LAK on r2SCAN geometries run on amorphous mixed oxide of indium, gallium and zinc in the atomic proportions 2:1:3, Zn atom (bonded to 4 O; 3.24 Å from the defect) at interstitial H (charge -1; as a hydroxyl; nearest metals Zn at 2.4 Å, Ga at 2.4 Å, Zn at 2.4 Å, Zn at 2.7 Å and Ga at 3.1 Å) (remark: such values missed their lab check; a learned potential made the glass; it may ionize in a larger cell; metals trap two of the electrons, and in HSE06 such forms are almost never as stable as charge +1; the sign means little, as η is near 1) finished: ⁶⁷Zn NMR quadrupolar coupling parameter C_Q = -16.9 MHz
LAK on r2SCAN geometries run on amorphous In-Zn oxide (In:Zn = 1:3), Zn atom (with a share of the trapped electrons; neighbours O at 1.93 and 2.05 Å; nearest metal Zn at 2.58 Å; 1.93 Å from the defect) at an O vacancy holding one H (charge -1; as H on metal; the missing O was bonded to 2 In and 2 Zn; nearest metals Zn at 1.9 Å, In at 1.9 Å, Zn at 2.1 Å, In at 2.4 Å and Zn at 2.7 Å) (remark: such values missed their lab check; a learned potential made the glass; it may ionize in a larger cell; metals trap two of the electrons, and in HSE06 such forms are almost never as stable as charge +1) finished: ⁶⁷Zn NMR quadrupolar coupling parameter C_Q = 39.1 MHz, asymmetry parameter η of the electric field gradient tensor = 0.64
LAK on r2SCAN geometries run on amorphous GaZnO_x (Ga/Zn = 5/1), Zn atom (bonded to 5 O; to 6 O without the defect; 3.14 Å from the defect) at interstitial H (charge -1; as a hydroxyl; nearest metals Ga at 2.3 Å, Ga at 2.4 Å, Ga at 2.6 Å, Ga at 2.7 Å and Zn at 3.1 Å) (remark: such values missed their lab check; a learned potential made the glass; metals trap two of the electrons) finished: ⁶⁷Zn NMR quadrupolar coupling parameter C_Q = -13.5 MHz
LAK on r2SCAN geometries run on amorphous Ga-Zn oxide (Ga:Zn = 1:1), Zn atom (bonded to 4 O; 3.57 Å from the defect) at interstitial H (charge -1; as a hydroxyl; nearest metals Zn at 2.2 Å, Zn at 2.5 Å, Ga at 2.7 Å, Ga at 2.8 Å and Ga at 3.0 Å) (remark: such values missed their lab check; a learned potential made the glass; metals trap two of the electrons) finished: ⁶⁷Zn NMR quadrupolar coupling parameter C_Q = 24.0 MHz
r2SCAN with semicore states run on amorphous mixed oxide of indium, gallium and zinc in the atomic proportions 1:3:6, Zn atom (bonded to 4 O at 1.96 to 1.99 Å), undefected host, quenched structure no. 7 (remark: such values missed their lab check; a learned potential made the glass) finished: ⁶⁷Zn NMR quadrupolar coupling parameter C_Q = -12.7 MHz
LAK on r2SCAN geometries run on amorphous InZnO_x (In/Zn = 1/2), Zn atom (bonded to 4 O; 2.32 Å from the defect) at interstitial H (charge +1; as a hydroxyl; nearest metals Zn at 2.3 Å, Zn at 2.5 Å, Zn at 2.5 Å, In at 2.6 Å and Zn at 2.7 Å) (remark: such values missed their lab check; a learned potential made the glass) finished: ⁶⁷Zn NMR quadrupolar coupling parameter C_Q = -14.7 MHz
LAK on r2SCAN geometries run on amorphous InZnO_x (In/Zn = 1/5), Zn atom (bonded to 4 O; to 5 O without the defect; 3.57 Å from the defect) at interstitial H (charge -1; as H on metal; nearest metals Zn at 1.7 Å, Zn at 1.8 Å, Zn at 2.2 Å, Zn at 2.7 Å and Zn at 2.7 Å) (remark: such values missed their lab check; a learned potential made the glass; usually not the lowest form at this charge) finished: ⁶⁷Zn NMR quadrupolar coupling parameter C_Q = -15.4 MHz
LAK on r2SCAN geometries run on amorphous Ga-Zn oxide (Ga:Zn = 1:2), Zn atom (bonded to 4 O; 3.54 Å from the defect) at an O vacancy (charge +2; the missing O was bonded to 1 Ga and 2 Zn; nearest metals Zn at 2.0 Å, Ga at 2.0 Å, Zn at 2.2 Å, Ga at 3.2 Å and Zn at 3.2 Å) (remark: such values missed their lab check; a learned potential made the glass; includes a lasting rearrangement of the glass; the sign means little, as η is near 1) finished: ⁶⁷Zn NMR quadrupolar coupling parameter C_Q = -27.3 MHz